| Formula | System | Theory | Remark | Result |
|---|---|---|---|---|
| In-Ga-O in the amorphous phase (In:Ga at. ratio 1:5) | O atom (bonded to 1 In and 2 Ga at 1.82 to 2.13 Å), pristine, quenched model 3 | LAK on r2SCAN geometries | such values missed their lab check; a learned potential made the glass | quadrupole coupling C_Q of ¹⁷O 4.99 MHz |
| In-Ga-O in the amorphous phase (In:Ga at. ratio 2:1) | O atom (bonded to 3 In and 1 Ga at 1.98 to 2.53 Å), pristine, quenched model 3 | LAK on r2SCAN geometries | such values missed their lab check; a learned potential made the glass | quadrupole coupling C_Q of ¹⁷O 3.69 MHz |
| amorphous In-Ga oxide (In:Ga = 1:2) | O atom (bonded to 2 In and 1 Ga; 3.16 Å from the defect) at an O vacancy holding two H (charge +2; as one H on metal and a hydroxyl; the missing O was bonded to 1 In and 2 Ga; nearest metals Ga at 1.9 Å, In at 2.2 Å, Ga at 2.5 Å, Ga at 2.8 Å and Ga at 3.6 Å) | LAK on r2SCAN geometries | such values missed their lab check; a learned potential made the glass | quadrupole coupling C_Q of ¹⁷O 3.93 MHz |
| non-crystalline InGaZnO4 | O atom (bonded to 1 In, 1 Ga and 2 Zn; 3.21 Å from the defect) at an O vacancy with one H 2.3 Å away (charge -1; as H on metal; the missing O was bonded to 1 In and 2 Ga; the metals nearest to the vacant site are Ga at 1.5 Å, Zn at 1.6 Å, Zn at 2.3 Å, Ga at 2.5 Å and Ga at 3.0 Å) | LAK on r2SCAN geometries | such values missed their lab check; a learned potential made the glass; metals trap two of the electrons, and in HSE06 such forms are almost never as stable as charge +1 | quadrupole coupling C_Q of ¹⁷O -1.44 MHz |
| a-InGaZnO (In:Ga:Zn = 10:1:1) | O atom (bonded to 3 In at 2.03 to 2.16 Å), pristine, quenched model 6 | LAK on r2SCAN geometries | such values missed their lab check; a learned potential made the glass | quadrupole coupling C_Q of ¹⁷O 3.94 MHz |
| amorphous Ga-Zn oxide (Ga:Zn = 2:1) | O atom (bonded to 2 Ga and 1 Zn; 3.72 Å from the defect) at interstitial H (charge -1; as a hydroxyl; nearest metals Ga at 2.4 Å, Zn at 2.6 Å, Zn at 2.7 Å, Zn at 3.1 Å and Ga at 3.2 Å) | LAK on r2SCAN geometries | such values missed their lab check; a learned potential made the glass; metals trap two of the electrons | quadrupole coupling C_Q of ¹⁷O 4.85 MHz |
| In-Zn-O in the amorphous phase (In:Zn at. ratio 1:3) | O atom (bonded to 1 In and 3 Zn; 2.85 Å from the defect) at an O vacancy holding one H (charge -1; as H on metal; the missing O was bonded to 1 In and 3 Zn; nearest metals Zn at 1.9 Å, Zn at 2.1 Å, Zn at 2.1 Å, In at 2.2 Å and Zn at 3.1 Å) | LAK on r2SCAN geometries | such values missed their lab check; a learned potential made the glass; it may ionize in a larger cell; metals trap two of the electrons, and in HSE06 such forms are almost never as stable as charge +1 | quadrupole coupling C_Q of ¹⁷O 2.31 MHz |
| amorphous In-Ga-Zn oxide (In:Ga:Zn = 3:2:1) | O atom (bonded to 2 In and 1 Ga; 3.15 Å from the defect) at interstitial H (charge -1; as a hydroxyl; nearest metals Ga at 2.5 Å, Ga at 2.6 Å, Ga at 2.6 Å, In at 2.8 Å and In at 2.8 Å) | LAK on r2SCAN geometries | such values missed their lab check; a learned potential made the glass; it may ionize in a larger cell; metals trap two of the electrons, and in HSE06 such forms are almost never as stable as charge +1; includes a lasting rearrangement of the glass | quadrupole coupling C_Q of ¹⁷O 4.60 MHz |
| non-crystalline In2O3 | O atom (bonded to 3 In; to 4 In without the defect; 3.11 Å from the defect) at interstitial H (charge -1; as a hydroxyl; nearest metals In at 2.5 Å, In at 2.6 Å, In at 2.8 Å, In at 2.9 Å and In at 3.3 Å) | HSE06 on r2SCAN geometries | such values missed their lab check; a learned potential made the glass; it may ionize in a larger cell; metals trap two of the electrons, and in HSE06 such forms are almost never as stable as charge +1 | quadrupole coupling C_Q of ¹⁷O 3.49 MHz |
| a-InGaZnO (In:Ga:Zn = 1:3:6) | O atom (bonded to 4 Zn; 3.80 Å from the defect) at an O vacancy (charge 0; the missing O was bonded to 2 Ga and 1 Zn; nearest metals Ga at 1.5 Å, Ga at 1.6 Å, Zn at 2.4 Å, Ga at 3.3 Å and Zn at 3.5 Å) | DFT-r2SCAN | such values missed their lab check; a learned potential made the glass | quadrupole coupling C_Q of ¹⁷O 1.70 MHz; field-gradient asymmetry η 0.45 |
| a-InGaZnO (In:Ga:Zn = 3:1:1) | O atom (bonded to 1 Ga and 3 Zn at 1.86 to 2.06 Å), pristine, quenched model 5 | LAK on r2SCAN geometries | such values missed their lab check; a learned potential made the glass | quadrupole coupling C_Q of ¹⁷O -2.81 MHz |
| amorphous Ga2O3 | O atom (bonded to 4 Ga; 2.98 Å from the defect) at interstitial H (charge -1; as H on metal; nearest metals Ga at 1.5 Å, Ga at 2.6 Å, Ga at 2.6 Å, Ga at 2.7 Å and Ga at 3.4 Å) | LAK on r2SCAN geometries | such values missed their lab check; a learned potential made the glass; usually not the lowest form at this charge | quadrupole coupling C_Q of ¹⁷O -2.28 MHz |
| In-Zn-O in the amorphous phase (In:Zn at. ratio 1:2) | O atom (bonded to 4 Zn; 3.75 Å from the defect) at an O vacancy holding one H (charge -1; as H on metal; the missing O was bonded to 4 Zn; nearest metals Zn at 1.7 Å, Zn at 1.8 Å, Zn at 2.3 Å, Zn at 3.2 Å and Zn at 3.4 Å) | DFT-r2SCAN | such values missed their lab check; a learned potential made the glass; it may ionize in a larger cell; metals trap two of the electrons, and in HSE06 such forms are almost never as stable as charge +1; includes a lasting rearrangement of the glass | quadrupole coupling C_Q of ¹⁷O 2.68 MHz; field-gradient asymmetry η 0.80 |
| a-InGaZnO (In:Ga:Zn = 5:1:6) | O atom (of a hydroxyl; neighbours Zn at 1.98 Å (which has 4 O), Zn at 2.00 Å (4 O), In at 2.20 Å (5 O); H at 1.007 Å; 1.01 Å from the defect) at interstitial H (charge +1; as a hydroxyl; nearest metals Zn at 2.4 Å, Zn at 2.4 Å, In at 2.6 Å, Ga at 2.7 Å and In at 2.9 Å) | DFT-r2SCAN | such values missed their lab check; a learned potential made the glass | quadrupole coupling C_Q of ¹⁷O -3.37 MHz; field-gradient asymmetry η 0.69 |
| a-InGaZnO (In:Ga:Zn = 2:1:2) | O atom (bonded to 2 In and 1 Ga; 3.44 Å from the defect) at interstitial H (charge -1; as a hydroxyl; nearest metals Ga at 2.3 Å, Ga at 2.5 Å, Ga at 2.6 Å, Zn at 2.6 Å and In at 2.6 Å) | HSE06 on r2SCAN geometries | such values missed their lab check; a learned potential made the glass; metals trap two of the electrons, and in HSE06 such forms are almost never as stable as charge +1; includes a lasting rearrangement of the glass | quadrupole coupling C_Q of ¹⁷O 5.13 MHz |
| amorphous In-Ga-Zn oxide (In:Ga:Zn = 1:2:1) | O atom (bonded to 3 Ga at 1.81 to 2.01 Å), defect-free, quenched sample 5 | LAK on r2SCAN geometries | such values missed their lab check; a learned potential made the glass | quadrupole coupling C_Q of ¹⁷O 5.15 MHz |